According to BLYP, neutral O in an interstitial position (O_i) in tetragonal NaAlSi (space group P4/nmm) (24 atoms per supercell, pure elements as reference) has a defect formation energy of -3.55 eV. At the PBEsol level, neutral Cu in an interstitial position (Cu_i) in chalcopyrite ZnGeP2 (space group I-42d) (32 atoms per supercell, pure elements as reference) shows a defect formation energy of 1.71 eV. At the r2SCAN level, a neutral Ti-site vacancy (V_Ti) in trigonal TiMoN2 (space group P-3m1) (36 atoms per supercell, pure elements as reference) shows a defect formation energy of 3.87 eV. At the PBE level, a neutral Si-site vacancy (v_Si) (site 2 of 2) in cubic V6Ni16Si7 (space group Fm-3m) (29 atoms per supercell, pure elements as reference) shows a defect formation energy of 2.46 eV. At the MACE-MPA-0 (machine-learned potential) level, a neutral W-on-Nb antisite defect (W_Nb) in hexagonal NbWTe4 (space group P-6m2) (24 atoms per supercell, pure elements as reference) (remark: doubtful: it includes the strain energy of another functional's geometry) shows a defect formation energy of 1.37 eV. According to SevenNet-0+D3(BJ) (machine-learned potential), a neutral F-site vacancy (V_F) in trigonal K2GeF6 (space group P-3) (27 atoms per supercell, pure elements as reference) has a defect formation energy of 4.32 eV. At the PBE+D3(BJ) level, a neutral Zn-site vacancy (V_Zn) in tetragonal LaZnSbO (space group P4/nmm) (32 atoms per supercell, pure elements as reference) (remark: doubtful: it includes the strain energy of another functional's geometry) shows a defect formation energy of 0.48 eV. At the SevenNet-l3i5 (machine-learned potential) level, neutral O in an interstitial position (O_i) in cubic Au (space group Fm-3m) (27 atoms per supercell, pure elements as reference) shows a defect formation energy of 0.76 eV. According to r2SCAN, a neutral Nb-site vacancy (v_Nb) in tetragonal NbVO4 (space group I41md) (36 atoms per supercell, pure elements as reference) (remark: doubtful: it includes the strain energy of another functional's geometry) has a defect formation energy of 5.96 eV. At the LDA level, a neutral Si-site vacancy (V_Si) (site 2 of 2) in orthorhombic Ti2PtNiSi2 (space group Pmc21) (24 atoms per supercell, pure elements as reference) (remark: doubtful: it includes the strain energy of another functional's geometry) shows a defect formation energy of 4.01 eV. According to PET-OMat-S (machine-learned potential), a neutral Mn vacancy in B2 MnPd (space group Pm-3m) (32-atom cell, Mn-rich) has a defect formation energy of 0.92 eV. At the PBE level, a neutral Sn-site vacancy (V_Sn) in cubic ScLiSn (space group F-43m) (24 atoms per supercell, pure elements as reference) shows a defect formation energy of 3.35 eV. According to PBEsol, a neutral Pb-site vacancy (V_Pb) (site 2 of 2) in orthorhombic Pb3Se2Te (space group Immm) (30 atoms per supercell, pure elements as reference) (remark: doubtful) has a defect formation energy of 1.73 eV. According to MACE-MPA-0 (machine-learned potential), a neutral Cr-site vacancy (V_Cr) (next to 1 C) in monoclinic Nb2Cr2CN (space group P21/m) (24 atoms per supercell, pure elements as reference) has a defect formation energy of 2.90 eV. According to LDA, a neutral Ge vacancy in SiGe (space group C2/c) (32-atom cell, Ge-rich) (remark: doubtful: it includes the strain energy of another functional's geometry) has a defect formation energy of 1.70 eV. At the LDA level, a neutral Si-site vacancy (V_Si) in tetragonal PbSi4C5 (space group I-4) (30 atoms per supercell, pure elements as reference) (remark: doubtful: it includes the strain energy of another functional's geometry) shows a defect formation energy of 8.16 eV. According to PBEsol, a neutral Al-site vacancy (V_Al) (site 5 of 6) in trigonal ordered AlP0.5As0.5 (space group P3m1) (48 atoms per supercell, pure elements as reference) has a defect formation energy of 4.65 eV. At the LDA level, a neutral Ru vacancy in RuB2 (space group Pmmn) (24-atom cell, Ru-rich) (remark: doubtful: it includes the strain energy of another functional's geometry) shows a defect formation energy of 4.59 eV. According to PET-OMat-S (machine-learned potential), a neutral W-on-Mo antisite defect (W_Mo) in monoclinic WMoGe2Si2 (space group C2/m) (36 atoms per supercell, pure elements as reference) has a defect formation energy of 0.51 eV. At the SevenNet-0 (machine-learned potential) level, a neutral Sc-site vacancy (V_Sc) in tetragonal Sc2AlN3 (space group I4/mmm) (30 atoms per supercell, pure elements as reference) shows a defect formation energy of 7.69 eV. At the PBEsol level, a neutral Ge-site vacancy (V_Ge) (6-fold site) in gamma-Ge3N4 (Ge-rich environment, 28 atoms per supercell) shows a defect formation energy of 7.73 eV. According to PBEsol, a neutral C-site vacancy (V_C) in tetragonal Si7C (space group P-4m2) (C-rich environment, 32 atoms per supercell) (remark: doubtful) has a defect formation energy of 0.44 eV. According to SevenNet-0 (machine-learned potential), a neutral Al-on-In antisite defect (Al_In) (site 2 of 2) in rhombohedral In2GaAlS6 (space group R3) (30 atoms per supercell, pure elements as reference) has a defect formation energy of -0.98 eV. At the r2SCAN level, a neutral Se-on-S antisite defect (Se_S) in tetragonal ordered PbS0.25Se0.75 (space group P4/mmm) (32 atoms per supercell, pure elements as reference) shows a defect formation energy of -0.07 eV.